{"compound": "amorphous In-Zn-O with In:Zn = 1:3", "system": "O atom (of a hydroxyl; neighbours Zn at 1.98 Å (which has 4 O), In at 2.28 Å (5 O); H at 0.987 Å; 0.99 Å from the defect) at interstitial H (charge +1; as a hydroxyl; nearest metals Zn at 2.3 Å, In at 2.7 Å, Zn at 2.7 Å, Zn at 2.8 Å and In at 2.8 Å), broadened by 1 eV, energy scale aligned to the experimental peak of ZnO", "method": "r²SCAN with a full core hole", "remark": "such values missed their lab check; a learned potential made the glass", "photon energy at which the O K-edge absorption cross section first reaches 0.25 Mb [eV]": 532.90, "center of mass of the O K-edge XAS spectrum between 528 and 548 eV [eV]": 539.16, "location of the 1st of 2 maxima in the O K-edge absorption cross-section [eV]": 534.4, "position of the 2nd of 2 oxygen K-edge absorption peaks [eV]": 537.9}
{"compound": "amorphous InGaZnO4 quenched at 3 K/ps", "system": "O atom (of a hydroxyl; neighbours In at 2.12 Å (which has 6 O), In at 2.14 Å (6 O); H at 0.980 Å; 0.98 Å from the defect) at interstitial H (charge +1; as a hydroxyl; nearest metals Ga at 2.5 Å, Ga at 2.5 Å, In at 2.7 Å, In at 2.7 Å and In at 3.0 Å), broadened by 1 eV, energy scale aligned to the experimental peak of ZnO", "method": "LAK with a full core hole on r²SCAN geometries", "remark": "such values missed their lab check; a learned potential made the glass", "photon energy at which the O K-edge absorption cross section first reaches 0.25 Mb [eV]": 533.71, "center of mass of the O K-edge XAS spectrum between 528 and 548 eV [eV]": 539.41, "location of the 1st of 2 maxima in the O K-edge absorption cross-section [eV]": 535.5, "position of the 2nd of 2 oxygen K-edge absorption peaks [eV]": 538.4}
{"compound": "amorphous oxide with a metal composition of In:Ga:Zn = 1:3:2", "system": "O atom (neighbours Ga at 1.85 Å (which has 4 O), Ga at 1.89 Å (4 O), Zn at 1.98 Å (4 O)), pristine, quenched model 1, 1 eV broadening, energies calibrated against the measured ZnO peak", "method": "LAK with a full core hole on r²SCAN geometries", "remark": "such values missed their lab check; a learned potential made the glass", "photon energy at which the O K-edge absorption cross section first reaches 0.25 Mb [eV]": 532.68, "center of mass of the O K-edge XAS spectrum between 528 and 548 eV [eV]": 538.47, "location of the 1st of 3 maxima in the O K-edge absorption cross-section [eV]": 535.1, "position of the 2nd of 3 oxygen K-edge absorption peaks [eV]": 539.9, "E_peak (O K-edge absorption, peak 3 of 3) [eV]": 544.5}
{"compound": "amorphous oxide with a metal composition of In:Ga:Zn = 1:3:6", "system": "O atom (neighbours Ga at 1.88 Å (which has 4 O), Zn at 2.01 Å (4 O), Zn at 2.02 Å (4 O), Ga at 2.10 Å (5 O)), pristine, quenched model 2, 1 eV broadening, energies calibrated against the measured ZnO peak", "method": "LAK with a full core hole on r²SCAN geometries", "remark": "such values missed their lab check; a learned potential made the glass", "photon energy at which the O K-edge absorption cross section first reaches 0.25 Mb [eV]": 532.31, "center of mass of the O K-edge XAS spectrum between 528 and 548 eV [eV]": 538.58, "location of the 1st of 3 maxima in the O K-edge absorption cross-section [eV]": 533.6, "position of the 2nd of 3 oxygen K-edge absorption peaks [eV]": 536.6, "E_peak (O K-edge absorption, peak 3 of 3) [eV]": 538.8}